crystal  symmetry  case  method  remark  result  measured
Lu6TeO12  R-3  -  HSE12  -  calculated Eg^dir 5.251 eV  -
lanthanum platinum boride (LaPt12B6)  R-3m, rhombohedral  at the lattice parameters of LaCo12B6  HSE06  -  calculated Eg 0.00 eV  -
Cd2ZnC10N4O8H14Cl4  P-1, triclinic  -  PET-OMat-S (machine-learned potential)  -  average volume per atom 13.1 A^3/atom  -
intermetallic Ti3MnPt12  Im-3m, cubic  -  PBEsol  without LO-TO splitting  maximum zone-center phonon frequency (no LO-TO splitting) 226 cm⁻¹  -
In2AlBSb4  Amm2  -  PBEsol+D3(BJ)  -  calculated Eg 0.00 eV  -
intermetallic FeCo3  I4/mmm, tetragonal  -  r2SCAN  -  average volume per atom 11.1 A^3/atom  -
potassium ruthenium bismuth oxide (KRuBi2O6)  R3, rhombohedral  biaxial ε∥ = -2.4%, (0001) plane  r2SCAN  -  density of states within about 0.2 eV of the Fermi energy 0.285 states/eV per atom; degree of spin polarisation around EF -46.29 %; largest local spin magnetic moment μ_spin 1.799 Bohr magnetons  -
ordered Mg0.6Zn0.4Se0.4Te0.6  Imm2, orthorhombic  -  r2SCAN  -  density ρ 4.291 g/cm³; avg. NN distance rNN 2.633 angstrom; lattice constant a 4.319 angstrom; lattice parameter b 4.336 angstrom; c-axis lattice parameter 30.76 angstrom; avg. NN distance at the Mg site (4 neighbors) 2.733 angstrom  -
C4H5N3O2  P1, triclinic  at p = 6 GPa  r2SCAN+D3(BJ)  doubtful  average electron effective mass 2.14 m_0  -
C34H16  P21/c  -2.25% biaxial strain in the (001) plane, other dimensions held  HSE06+D3  -  average electron effective mass 1.14 m_0  -
Ru2Al3  I4/mmm  +0.75% uniaxial strain along [100]  PBEsol  -  average volume per atom 13.5 A^3/atom  -
intermetallic Cd3Dy  I4/mmm, tetragonal  -  SevenNet-l3i5 (machine-learned potential)  doubtful  Hill-averaged shear modulus GH 10.62 GPa; Young's modulus (Voigt–Reuss–Hill average) 29.97 GPa; Poisson's ratio from the Hill-averaged bulk and shear moduli 0.411; longitudinal wave velocity of the polycrystalline aggregate 2.813 km/s; shear sound speed (polycrystalline) 1.092 km/s; ΘD (elastic) 129.0 K  -
barium magnesium silicide (BaMgSi)  P63/mmc, hexagonal  -  MACE-MPA-0 (machine-learned potential)  without LO-TO splitting  maximum zone-center phonon frequency (no LO-TO splitting) 276 cm⁻¹  -
Ga2Se2Te  I41md, tetragonal  biaxial ε∥ = -0.75%, (001) plane  HSE06  doubtful  average electron effective mass 0.38 m_0  -
hexagonal BN  -  +1% uniaxial strain parallel to [1-100]  r2SCAN+rVV10  -  lattice constant a 2.519 angstrom; c-axis lattice parameter 6.536 angstrom; density ρ 2.309 g/cm³; avg. NN distance rNN 1.447 angstrom; distance from nitrogen to the closest atom in its first coordination shell 1.447 angstrom; longest center-to-vertex distance in the N coordination polyhedron 1.455 angstrom  unstrained BN (graphite-like, P63/mmc): density = 2.25 g/cm³ (crystal specific gravity); unstrained BN (hexagonal, graphite-like, P63/mmc): a = 2.504, c = 6.674 Å
intermetallic WIr2  C2/m, monoclinic  -  BEEF-vdW  -  average volume per atom 15.1 A^3/atom  -
lithium iron fluoride (LiFeF6)  R-3, rhombohedral  -  PET-OMat-S (machine-learned potential)  -  min. optical phonon freq. at Γ (imag. as negative) 36.38 cm⁻¹  -
intermetallic Hf6TiMnPd4  I4mm, tetragonal  +3% [110]/[001] shear strain  PET-OMat-S (machine-learned potential)  not the ground state  strain energy per atom 3.087 meV per atom; σ_shear 1.806 GPa  -
intermetallic CoRuNi16  C2/m, monoclinic  at the lattice parameters of CoRuCu16  HSE12s  doubtful: the run may have ended in a false, metastable or unconverged electronic or spin state  density of states within about 0.4 eV of the Fermi energy 0.197 states/eV per atom; degree of spin polarisation around EF 4.22 %; largest local spin magnetic moment μ_spin 2.487 Bohr magnetons  -
TaV3Cu2  P-1  -  r2SCAN  -  density of states within about 0.4 eV of the Fermi energy 0.852 states/eV per atom; total-energy difference E − E(ordered Amm2) 2.927 meV per atom  -
Hg4Zn3Te7  R3m  R3m order with 14% unlike pairs  r2SCAN  -  configurational energy relative to the ordered R3m structure containing 29% unlike pairs 0.108 meV per atom  -
RbMnSb  P4/nmm  -  rev-vdW-DF2  -  calculated Eg^dir 0.681 eV  -
intermetallic Co2Pt2Cu3  I4mm, tetragonal  -  PET-OMat-S (machine-learned potential)  -  min. optical phonon freq. at Γ (imag. as negative) 69.68 cm⁻¹  -
BiBr2I  C2/m, monoclinic  -  HSE06+D3  -  bulk modulus K 9 GPa  -